Q: What does MS2 give for trigonal MoWS<sub>3</sub>Se [P3m1]?
A: The theoretical band gap is 0.97 eV.